Calculated properties

- aqueous conversion of [Mn(NH3)5(H2O)]³⁺ (octahedral, quintet) to [Mn(NH3)5]³⁺ (square pyramidal, quintet), balanced by liquid water: LC-ωPBE-D3(BJ)/SMD//B3LYP-D4 with no outer waters (remark: not checked against measurements) standard Gibbs energy change at 25 °C 19.3 kJ mol⁻¹
- aqueous conversion of [PbBr(H2O)4]⁺ (roughly square pyramidal, singlet) to [PbBr(H2O)3]⁺ (seesaw, singlet), balanced by liquid water: LC-ωPBE-D3(BJ)/SMD//B3LYP-D4 with no outer waters (remark: not checked against measurements) standard Gibbs energy change at 25 °C -10.1 kJ mol⁻¹
- aqueous conversion of [La(NH2OH)(OH)(H2O)6]²⁺ (square antiprismatic, singlet, ligand bound by 1 amine N, protonated at O on N) to [La(NH2O)(H2O)7]²⁺ (capped square antiprismatic, singlet, ligand bound by 1 O on N and 1 amine N), balanced by liquid water; ligand, in any protonation state: hydroxylamine: PBE0-D3(BJ)/SMD//B3LYP-D4 with no outer waters (remark: not checked against measurements) standard Gibbs energy change at 25 °C -2.0 kJ mol⁻¹
- aqueous conversion of [Mn(H3SiO4)(OH)(H2O)4] (octahedral, sextet, ligand bound by 1 O, protonated at O ×3) to [Mn(H3SiO4)(OH)(H2O)3] (trigonal bipyramidal, sextet, ligand bound by 1 O, protonated at O ×3), balanced by liquid water; ligand, in any protonation state: silicate: PBE0-D3(BJ)/SMD//B3LYP-D4 with no outer waters (remark: not checked against measurements) standard Gibbs energy change at 25 °C -2.8 kJ mol⁻¹
- aqueous conversion of [Ru(NO3)(OH)3(H2O)2] (octahedral, triplet, ligand bound by 1 O) to [Ru(NO3)(OH)3(H2O)] (trigonal bipyramidal, singlet, ligand bound by 1 O), balanced by liquid water; ligand, in any protonation state: nitrate: ωB97M-V/SMD//B3LYP-D4 with 12 explicit outer waters and a learned potential's vibrations (remark: not checked against measurements; unsure by about 10 kJ/mol) standard Gibbs energy change at 25 °C 8.0 kJ mol⁻¹
- the aqueous conversion of [Sr(C3H2O4)(H2O)7] (square antiprismatic, singlet, ligand bound by 1 carboxyl O) to [Sr(C3H2O4)(H2O)6] (capped trigonal prismatic, singlet, ligand bound by 1 carboxyl O), balanced by liquid water; ligand, in any protonation state: malonate: r2SCAN-D4/SMD//B3LYP-D4 with no outer waters (remark: not checked against measurements) standard Gibbs energy change at 25 °C 6.2 kJ mol⁻¹
- the aqueous conversion of [Ta(C6H6NO6)(OH)2(H2O)] (pentagonal bipyramidal, singlet, ligand bound by 1 amine N and 3 carboxyl O) to [Ta(C6H6NO6)(OH)2(H2O)2] (dodecahedral, singlet, ligand bound by 1 amine N and 3 carboxyl O), balanced by liquid water; ligand, in any protonation state: nitrilotriacetate: ωB97M-V/SMD//B3LYP-D4 with 12 explicit outer waters and a learned potential's vibrations (remark: not checked against measurements; unsure by about 10 kJ/mol) standard Gibbs energy change at 25 °C 16.0 kJ mol⁻¹
- aqueous conversion of [Cu(C4H2O4)(H2O)2]⁻ (T-shaped, singlet, ligand bound by 1 carboxyl O) to [Cu(C4H2O4)(H2O)]⁻ (T-shaped, singlet, ligand bound by 2 carboxyl O), balanced by liquid water; ligand, in any protonation state: maleate: r2SCAN-D4/SMD//B3LYP-D4 with no outer waters (remark: not checked against measurements) standard Gibbs energy change at 25 °C -3.0 kJ mol⁻¹
- aqueous conversion of [Ba(C5H7O2)(H2O)7]⁺ (distorted capped square antiprismatic, singlet, ligand bound by 2 carbonyl O) to [Ba(C5H7O2)(H2O)6]⁺ (dodecahedral, singlet, ligand bound by 2 carbonyl O), balanced by liquid water; ligand, in any protonation state: acetylacetonate: LC-ωPBE-D3(BJ)/SMD//B3LYP-D4 with no outer waters (remark: not checked against measurements) standard Gibbs energy change at 25 °C -10.8 kJ mol⁻¹
- the aqueous conversion of [Hf(C2H4NO2)(OH)2(H2O)3]⁺ (pentagonal bipyramidal, singlet, ligand bound by 1 amine N and 1 carboxyl O) to [Hf(C2H5NO2)(OH)3(H2O)2]⁺ (octahedral, singlet, ligand bound by 1 carboxyl O, protonated at amine N), balanced by liquid water; ligand, in any protonation state: glycinate: LC-ωPBE-D3(BJ)/SMD//B3LYP-D4 with no outer waters (remark: not checked against measurements) standard Gibbs energy change at 25 °C 0.6 kJ mol⁻¹
- the aqueous conversion of [Hf(C7H4O3)(H2O)6]²⁺ (square antiprismatic, singlet, ligand bound by 1 carboxyl O and 1 phenolic O) to [Hf(C7H5O3)(OH)(H2O)4]²⁺ (pentagonal bipyramidal, singlet, ligand bound by 1 carboxyl O and 1 phenolic O, protonated at carboxyl O), balanced by liquid water; ligand, in any protonation state: salicylate: PBE0-D3(BJ)/SMD//B3LYP-D4 with no outer waters (remark: not checked against measurements) standard Gibbs energy change at 25 °C -14.6 kJ mol⁻¹
- aqueous conversion of [Ce(C2H6O7P2)(H2O)6]⁺ (capped square antiprismatic, doublet, ligand bound by 1 alcohol OH and 2 phosphoryl O, protonated at coordinated alcohol O and phosphoryl O ×2) to [Ce(C2H6O7P2)(H2O)6]⁺ (square antiprismatic, doublet, ligand bound by 2 phosphoryl O, protonated at alcohol O and phosphoryl O ×2), ligand, in any protonation state: 1-hydroxyethane-1,1-diphosphonate: ωB97M-V/SMD//B3LYP-D4 with 12 explicit outer waters and a learned potential's vibrations (remark: not checked against measurements; unsure by about 10 kJ/mol) standard Gibbs energy change at 25 °C 17.0 kJ mol⁻¹